With r2SCAN+U, we obtain for V2Ga4O9 (C2/m) a ΔHf of -2.29 eV per atom. Calculations on cadmium pyroarsenate (Cd2As2O7) (C2/c) with HSE06 hybrid DFT yield a ΔHf of -1.31 eV per atom. Calculations on Al7La2 (P-3m1) with r2SCAN meta-GGA yield a ΔHf of -0.40 eV per atom. Calculations on MgZr(PO4)2·4H2O (P-1) with r2SCAN+rVV10 yield a ΔHf of -2.05 eV per atom. Calculations on Ga2Ni3Sc (P6_3/mmc) with r2SCAN meta-GGA yield a ΔHf of -0.56 eV per atom. With HSE06 hybrid DFT, we obtain for ZnCdSi2As4 (I-4) a ΔHf of -0.22 eV per atom. Calculations on SnZrCu2 (Fm-3m) with r2SCAN meta-GGA yield a ΔHf of -0.17 eV per atom. Calculations on ZrW7 (Im-3m) with r2SCAN meta-GGA yield a ΔHf of 0.05 eV per atom.